Calculated properties

1. orthorhombic PdPtSi (Amm2, orthorhombic), neutral antisite Pd on the Pt sublattice (PdPt) (4-fold site), 36-atom host supercell, chemical potentials taken from the elemental phases: r2SCAN+rVV10 (remark: doubtful: it includes the strain energy of another functional's geometry) formation energy 0.1 eV
2. beta-MgCl2 (P-3m1), neutral Cu interstitial, 27-atom cell, Cl-rich: SevenNet-l3i5 (machine-learned potential) (remark: doubtful: it includes the strain energy of another functional's geometry) formation energy 2.4 eV
3. rhombohedral GaIn₃N₄ (R3m, rhombohedral), neutral interstitial In (Inᵢ), 32-atom host supercell, chemical potentials taken from the elemental phases: PBEsol+D3 (remark: doubtful: it includes the strain energy of another functional's geometry) formation energy 5.9 eV
4. tetragonal CuNaO (I4/mmm, tetragonal), neutral Na-site vacancy (VNa), 36-atom host supercell, chemical potentials taken from the elemental phases: GGA-PBE formation energy 2.4 eV
5. tetragonal Al₂AsP (P4̄m2, tetragonal), neutral interstitial O atom (Oᵢ), 32-atom host supercell, chemical potentials taken from the elemental phases: PBE+D3 (remark: doubtful: it includes the strain energy of another functional's geometry) formation energy -1.7 eV
6. trigonal GaIn₃SSe₃ (P3m1, trigonal), neutral Ga-site vacancy (VGa), 32-atom host supercell, chemical potentials taken from the elemental phases: r2SCAN+D4 (remark: doubtful: it includes the strain energy of another functional's geometry) formation energy 2.5 eV
7. cubic FLi (Fm3̄m, cubic), neutral Li-site vacancy (VLi), 54-atom supercell, Li-rich conditions: PET-OMat-S (machine-learned potential) formation energy 4.9 eV
8. tetragonal CNZr₂ (P4/mmm, tetragonal), neutral interstitial C (Cᵢ), 32-atom host supercell, chemical potentials taken from the elemental phases: PET-OMat-S (machine-learned potential) formation energy 4.4 eV
9. trigonal CdHgSSe (P3m1, trigonal), neutral Cd-site vacancy (VCd), 36-atom host supercell, chemical potentials taken from the elemental phases: PET-MAD-S 1.6+D3(BJ) (machine-learned potential) formation energy 3.2 eV
10. half-Heusler LuNiSb, neutral interstitial O atom (Oᵢ), 24-atom host supercell, chemical potentials taken from the elemental phases: GGA-PBE formation energy -1.3 eV
11. monoclinic O₂Si (C2, monoclinic), neutral interstitial Si (Siᵢ), 24-atom supercell, O-rich conditions: GGA-PBE (remark: doubtful: it includes the strain energy of another functional's geometry) formation energy 11.1 eV
12. trigonal Hf₂S₃Te (P3m1, trigonal), neutral Te-site vacancy (VTe), 24-atom host supercell, chemical potentials taken from the elemental phases: SevenNet-0 (machine-learned potential) (remark: doubtful: it includes the strain energy of another functional's geometry) formation energy 1.8 eV
13. tetragonal SSeZn₂ (P4̄m2, tetragonal), neutral Se-site vacancy (VSe), +3% biaxial (001) strain, 32-atom supercell, elemental reference states: LDA (remark: doubtful: it includes the strain energy of another functional's geometry) formation energy 4.2 eV
14. hexagonal AsCuEu (P6₃/mmc, hexagonal), neutral As-site vacancy (VAs), 24-atom host supercell, chemical potentials taken from the elemental phases: r²SCAN (remark: doubtful: it includes the strain energy of another functional's geometry) formation energy 3.9 eV
15. trigonal AlBN₂ (P3m1, trigonal), neutral interstitial H atom (Hᵢ), -1% biaxial (0001) strain, 36-atom supercell, elemental reference states: MACE-MPA-0 (machine-learned potential) formation energy 0.6 eV
16. monoclinic Cd₃HgTe₄ (Pm, monoclinic), neutral Hg-site vacancy (VHg), 32-atom host supercell, chemical potentials taken from the elemental phases: GGA-PBEsol formation energy 1.9 eV
17. HfZrNb2O8 (Pm), neutral O vacancy (next to 3 Nb and 1 Zr), 24-atom cell, from the pure elements: GGA-PBEsol formation energy 5.2 eV
18. orthorhombic S₄SnZr (Imma, orthorhombic), neutral S-site vacancy (VS) (next to 1 Sn and 2 Zr), 24-atom host supercell, chemical potentials taken from the elemental phases: MS2 (remark: doubtful: it includes the strain energy of another functional's geometry) formation energy 2.3 eV
19. trigonal LaO₆Y₃ (P3m1, trigonal), neutral antisite La on the Y sublattice (LaY) (site 3 of 3), 30-atom host supercell, chemical potentials taken from the elemental phases: GGA-PBEsol formation energy 0.4 eV
20. orthorhombic NTiZr (Cmmm, orthorhombic), neutral Zr-site vacancy (VZr), 24-atom host supercell, chemical potentials taken from the elemental phases: GGA-PBE (remark: doubtful: it includes the strain energy of another functional's geometry) formation energy 3.7 eV
21. tetragonal AsFe₂ (P4/nmm, tetragonal), neutral Fe-site vacancy (VFe) (9-fold site), 24-atom supercell, As-rich conditions: GGA-PBE formation energy -0.3 eV
22. Nb2W2S3Se5 (P3m1), neutral Nb vacancy (next to 6 Se), 36-atom cell, from the pure elements: PBE+D3(BJ) formation energy 4.4 eV
23. monoclinic Nb₂P₃Ta (Cm, monoclinic), neutral Nb-site vacancy (VNb) (site 4 of 4), 36-atom host supercell, chemical potentials taken from the elemental phases: GGA-PBEsol (remark: doubtful) formation energy 4.8 eV
24. trigonal S₃SeSnTi (P3m1, trigonal), neutral interstitial O atom (Oᵢ), +1.6% biaxial (0001) strain, 24-atom supercell, elemental reference states: LDA (remark: doubtful: it includes the strain energy of another functional's geometry) formation energy -1.7 eV